Computed values

With DFT (PBE), we obtain for BaMnPAs [I4/mmm] (+1.6% biaxial strain in the (110) plane) a max. atomic spin moment m<sub>s</sub> of 3.183 μ_B.
With CHGNet 0.3.0 (machine-learned potential), we obtain for PdPtFeCr [Pmm2] (+3.38% shear strain between [001] and [010]) a strain energy E<sub>s</sub> of 1.823 meV/atom and a shear component of the stress tensor of 1.329 GPa.
Calculations on AlInN<sub>2</sub> [P3m1] (-0.8% biaxial strain in the (0001) plane) with CHGNet 0.3.0+D3(BJ) (machine-learned potential) (remark: without LO-TO splitting) yield a highest phonon wavenumber at q = 0 (without LO–TO splitting) of 657 1/cm.
With r2SCAN meta-GGA, we obtain for Zn<sub>2</sub>Mg<sub>2</sub>S<sub>3</sub>Se [P3m1] an average volume per atom of 21.9 Å^3/atom.
With MACE-MPA-0 (machine-learned potential), we obtain for Zn<sub>5</sub>S<sub>3</sub>SeTe [R3m] a B<sub>0</sub> of 57 GPa.
With revPBE, we obtain for Ga<sub>4</sub>InBN<sub>6</sub> [Cm] an electron band mass of 0.20 m_e.
Calculations on ZnLu<sub>2</sub>S<sub>4</sub> [Fd-3m] with DFT (PBE) (remark: doubtful) yield a calculated energy gap of 0.80 eV. Experiment gives ZnLu2S4 (olivine type, Pnma) a band gap of 3.7 eV.
With DFT (PBEsol), we obtain for low cristobalite (SiO<sub>2</sub>) (+1% uniaxial strain along [001]) an average transverse strain of 0.139 %.
Calculations on V<sub>2</sub>CN [P-3m1] (+2% uniaxial strain along [0001]) with DFT (PBEsol) yield an average DOS within approximately ±0.2 eV of the Fermi level of 0.881 states/eV per atom, a near-E<sub>F</sub> spin polarization of -3.05 %, a max. atomic spin moment m<sub>s</sub> of 0.071 μ_B, a strain energy E<sub>s</sub> of 6.982 meV/atom and a uniaxial stress σ (positive in tension) of 12.22 GPa.
With MACE-MPA-0 (machine-learned potential), we obtain for Al<sub>3</sub>YLa<sub>2</sub>O<sub>9</sub> [Cmmm] (+0.8% biaxial strain in the (001) plane) a strain energy E<sub>s</sub> of 1.577 meV/atom and a mean in-plane stress (negative in compression) of 2.882 GPa.
Calculations on ScNi5 [P6/mmm] with MACE-MPA-0 (machine-learned potential) yield a formation energy of -0.28 eV/atom.
Calculations on Ta<sub>2</sub>LiKO<sub>6</sub> [Pmm2] (+1.6% uniaxial strain along [010]) with PBE0@PBE yield a calculated lowest direct bandgap of 4.742 eV.
Calculations on hexagonal VReS₂Te₂ [No. 187] (-1.5% biaxial strain in the (0001) plane) with PBE+D3(BJ) yield an average DOS within approximately ±0.2 eV of the Fermi level of 0.494 states/eV per atom, a strain energy E<sub>s</sub> of 5.893 meV/atom and a mean in-plane stress (negative in compression) of -3.329 GPa.
With DFT (PBEsol), we obtain for PbCdS2 [R-3m] an average volume per atom of 22.6 Å^3/atom.
Calculations on Ni<sub>2</sub>AuPtSi<sub>2</sub> [P3m1] (-1% biaxial strain in the (0001) plane) with DFT (PBE) yield an average DOS within approximately ±0.2 eV of the Fermi level of 0.376 states/eV per atom.
With DFT (PBE), we obtain for VTiHfN<sub>3</sub> [P-3m1] (P-3m1 order with 33% unlike pairs) (remark: doubtful: it includes the strain energy of another functional's geometry) an energy relative to the P3m1 ordering of 1.399 meV/atom.